ordered In0.25Ga0.25Al0.5Sb (space group Pm) by PET-OMat-S (machine-learned potential) => G_VRH 23.91 GPa, Young's modulus (Voigt–Reuss–Hill average) 60.63 GPa
ordered PbTi0.5Zr0.5O3 (space group P4/mmm) by LDA (remark: doubtful) => electron effective mass m* 0.71 m0
Fe3Ga (space group Fm-3m), in the unit cell of Fe3Si by PBEsol => average distance from each atom to its closest neighbor 2.406 Å, avg. NN distance at the Ga site (8 neighbors) 2.406 Å
CdHg4S5 (space group R3m) by PBEsol => volume per atom 25.2 Å3/atom
HfMoN2 (space group Pnnm), -1% [010] uniaxial strain by PBEsol => volume per atom 10.7 Å3/atom
ordered Mo0.75W0.25S2 (space group Imm2), biaxially strained by +1% in the (010) plane by rev-vdW-DF2 => volume per atom 18.2 Å3/atom
GaTe, sheet by rev-vdW-DF2 => electron effective mass m* 0.28 m0
fluorite-type cobalt disilicide, -2% [111] uniaxial strain by PET-MAD-S 1.6 (machine-learned potential) => elastic strain energy 3.705 meV per atom, stress along the uniaxial loading direction (positive for tension) -4.813 GPa
HfSi3O8 (space group C2/m), in the unit cell of GeSi3O8 by HSE06@PBE => calculated smallest direct gap 5.728 eV
ZrSn2N4 (space group Pm) by r²SCAN+D3(BJ)-ATM => electron effective mass m* 0.24 m0
Fe6GaSn (space group P4/mmm) by PBEsol => near-Fermi-level density of states (DOS, window half-width ≈ 0.2 eV) 0.533 states/eV per atom, spin polarisation near the Fermi level -66.88 %, maximum atom-resolved spin moment 2.320 μ_B
ordered Ga0.5Al0.5P (space group R3m), (11-20)-plane biaxial strain: -2.25%, cell clamped out of plane by PBEsol => average distance from each atom to its closest neighbor 2.321 Å, min. Ga–1NN distance 2.320 Å, maximum distance from Ga to its first-shell neighbors 2.333 Å
wurtzite InN (space group P63mc), +1.5% biaxial strain in the (10-10) plane, other dimensions held by PBEsol => average distance from each atom to its closest neighbor 2.176 Å, min. In–1NN distance 2.176 Å, maximum distance from In to its first-shell neighbors 2.190 Å
BaPd2SbBi (space group Pmm2), biaxially strained by +1.2% in the (001) plane by PBE => near-Fermi-level density of states (DOS, window half-width ≈ 0.2 eV) 0.562 states/eV per atom, elastic strain energy 1.961 meV per atom, mean in-plane stress σ_∥ (positive = tensile) 0.928 GPa
CuGaO2 (space group P63/mmc), on the lattice of CuAlO2 by HSE06 => calculated electronic band gap 2.91 eV [lab value: unstrained CuGaO2 (phase not stated): optical gap = 3.6 eV (direct absorption edge, at F and L points)]
zinc-blende GaP (space group F-43m) by HSE06@PBE => calculated electronic band gap 2.27 eV [lab value: band gap = 2.26 eV (approximate)]
ordered CdS0.25Se0.25Te0.5 (space group Pm), under 1.5 GPa pressure by PBE => electron effective mass m* 0.06 m0
Zr3MoN4 (space group Cmmm), +0.75% uniaxial strain along [010] by PBEsol => near-Fermi-level density of states (DOS, window half-width ≈ 0.2 eV) 0.313 states/eV per atom, elastic strain energy 1.097 meV per atom, stress along the uniaxial loading direction (positive for tension) 4.221 GPa
scheelite SrWO4 (space group I41/a), at 7.5 GPa by PBEsol => volume change -8.254 %
Nb2CGe (space group P63/mmc), in the unit cell of Nb2CSn by LDA (VWN) => calculated electronic band gap 0.00 eV [lab value: unstrained Nb2CGe (P63/mmc): band gap = 0 eV (a metal, no gap)]
Al3P2As (space group P3m1), biaxially strained by +0.8% in the (0001) plane by revPBE+D3(BJ) => volume per atom 20.8 Å3/atom
NaCsTe (space group P4/nmm) by r2SCAN => lowest zone-centre optic mode frequency (negative when imaginary) -74.94 1/cm
Y2Au2MgSn (space group P3m1) by PET-OMat-S (machine-learned potential) => volume per atom 23.9 Å3/atom
NbO2 (niobium dioxide) (space group C2/m), -4.5% [001] uniaxial strain by r2SCAN (remark: doubtful: the average over energy may be far from the value at the Fermi level itself, and can even change the other way) => near-Fermi-level density of states (DOS, window half-width ≈ 0.4 eV) 0.299 states/eV per atom